First-principles data

The (11-20) surface of Lu$_2$O$_2$Se (lutetium oxyselenide) [P-3m1] (thickness t = 5.6 Å) was studied in PBEsol+D3, where its E$_{vac}$ − E$_{CBM}$ equals 2.46 eV.
The (001) surface of ordered PbSe$_{0.5}$Te$_{0.5}$ [I4$_1$/amd] (thickness t = 9.4 Å) was studied in DFT-LDA, where its E$_{vac}$ − E$_{CBM}$ equals 4.42 eV.
Within GGA-PBEsol, a (010) film of Sr2ScSbO6 (about 11 Å thick, with Se for the outermost O) is found to have an E$_{vac}$ − E$_{CBM}$ of 5.28 eV.
Within rev-vdW-DF2, a nanosheet of TaMoReS$_6$ (tantalum molybdenum rhenium sulfide) [Cm] (2-layer-thick film) (remark: doubtful) is found to have an E$_{vac}$ − E$_{CBM}$ of 4.69 eV.
P incorporated on the As sublattice (site 2 of 2) in a sheet of As$_2$S$_2$Se (1 of 8 replaced) was studied in WC (remark: doubtful), where its E$_{vac}$ − E$_{CBM}$ equals 3.35 eV.
Within r²SCAN, the (101) surface of Cu2ZnI4 [I-42m] (5.3 Å film) is found to have an E$_{vac}$ − E$_{CBM}$ of 2.64 eV.
Within HSE12s, the (001) surface of SeTe [P2$_1$2$_1$2$_1$] (thickness t = 11.2 Å) (remark: doubtful: this k-mesh is coarse for a metal) is found to have an E$_{vac}$ − E$_{CBM}$ of 3.99 eV.
Within GGA-PBEsol, the (11-20) surface of BaMnWO$_6$ (barium manganese tungsten oxide) [P312] (thickness t = 7.6 Å) is found to have an E$_{vac}$ − E$_{CBM}$ of 4.82 eV.
The (11-20) surface of Br$_6$CsGeSc [P312] (thickness t = 7.0 Å) was studied in SG4, where its E$_{vac}$ − E$_{CBM}$ equals 3.45 eV.
The (010) surface of ZnMoO$_4$ (zinc molybdate) [P2$_1$/c] (thickness t = 10.2 Å) was studied in HLE17, where its E$_{vac}$ − E$_{CBM}$ equals 5.65 eV.
The (10-10) surface of GeInO$_3$ [P-31m] (thickness t = 4.6 Å) was studied in DFT-LDA, where its E$_{vac}$ − E$_{CBM}$ equals 4.64 eV.
A nanosheet of MoS$_2$Se$_2$W [P2/m] (number of layers: 1) was studied in HISS+SOC (remark: doubtful), where its E$_{vac}$ − E$_{CBM}$ equals 4.29 eV.
The (100) surface of CaHOF [Pmn21] (8.8 Å film) was studied in HLE16, where its E$_{vac}$ − E$_{CBM}$ equals 1.42 eV.
Within r²SCAN+rVV10, the (100) surface of Al$_3$AsSb$_2$ [I-4m2] (thickness t = 6.4 Å) is found to have an E$_{vac}$ − E$_{CBM}$ of 4.94 eV.
the (100) Ag2KPSe4 surface [No. 121] (6.8 Å thick layer) was studied in GGA-PBEsol, where its E$_{vac}$ − E$_{CBM}$ equals 3.46 eV.
A (110)-oriented slab of Cd$_2$ZnSe$_3$ (cadmium zinc selenide) (approximately 8 Å in thickness, {21-30}-oriented with respect to the parent hexagonal axes) was studied in vdW-DF2, where its E$_{vac}$ − E$_{CBM}$ equals 4.58 eV.
The (110) surface of Sr$_2$Zr$_3$O$_8$ (strontium zirconium oxide) [C2/m] (thickness t = 5.6 Å) was studied in HSE, where its E$_{vac}$ − E$_{CBM}$ equals 1.57 eV.
Within rVV10, a nanosheet of Hf$_3$S$_4$SeTe [Cm] (2-layer-thick film) (remark: doubtful) is found to have an E$_{vac}$ − E$_{CBM}$ of 5.12 eV.
Within GGA-PBEsol, the (110) surface of H$_2$HfSe$_2$ [C2/m] (thickness t = 13.2 Å) is found to have an E$_{vac}$ − E$_{CBM}$ of 5.32 eV.
Within mTASK, a nanosheet of RhS$_3$Sb [P2$_1$/m] (3-layer-thick film) is found to have an E$_{vac}$ − E$_{CBM}$ of 4.39 eV.
A nanosheet of Cu$_2$TiTe$_3$ (copper titanium telluride) [P2$_1$/m] (2-layer-thick film) was studied in TASK, where its E$_{vac}$ − E$_{CBM}$ equals 4.18 eV.
Within HSE, the (010) surface of BaN6 [P21/m] (6.5 Å film) is found to have an E$_{vac}$ − E$_{CBM}$ of 0.97 eV.
Within GGA-PBEsol, the (010) surface of NaBi$_2$NbO$_6$ (sodium bismuth niobium oxide) [P2$_1$/c] (thickness t = 9.1 Å) is found to have an E$_{vac}$ − E$_{CBM}$ of 3.28 eV.
The (11-20) surface of ordered AlAs$_{0.6}$Sb$_{0.4}$ [R3m] (thickness t = 6.2 Å) was studied in GGA-PBEsol, where its E$_{vac}$ − E$_{CBM}$ equals 5.07 eV.
Within DFT-LDA, the (001) surface of BiFO$_2$Pb [P2$_1$/m] (thickness t = 14.4 Å) is found to have an E$_{vac}$ − E$_{CBM}$ of 2.70 eV.
The (100) surface of InLaOSe$_2$ [P4/nmm] (thickness t = 8.2 Å) was studied in BLYP, where its E$_{vac}$ − E$_{CBM}$ equals 2.71 eV.
Within DFT-LDA, a neutral Se monovacancy (site 2 of 3) in a sheet of Hf$_2$Pt$_2$S$_3$Se$_5$ (calculated in a cell of 36 atoms) (remark: doubtful) is found to have an E$_{vac}$ − E$_{CBM}$ of 5.15 eV.
Within GGA-PBEsol, P incorporated on the O sublattice (site 1 of 3) in a sheet of F$_2$I$_2$O$_6$Sn (1 of 18 replaced) (remark: doubtful) is found to have an E$_{vac}$ − E$_{CBM}$ of 5.04 eV.
Within SCAN+rVV10, a nanosheet of GeSSe [P2$_1$/c] (2-layer-thick film) is found to have an E$_{vac}$ − E$_{CBM}$ of 3.94 eV.
The (11-20) surface of Br$_6$CaCsSb [P312] (thickness t = 3.7 Å) was studied in optB88-vdW, where its E$_{vac}$ − E$_{CBM}$ equals 4.30 eV.
Within HSE, the (010) surface of ordered InP$_{0.8}$Sb$_{0.2}$ [Cm] (thickness t = 4.2 Å) is found to have an E$_{vac}$ − E$_{CBM}$ of 3.32 eV.
Within EV93, the (010) surface of FO$_7$Ta$_3$ [Cmmm] (thickness t = 5.3 Å) is found to have an E$_{vac}$ − E$_{CBM}$ of 2.84 eV.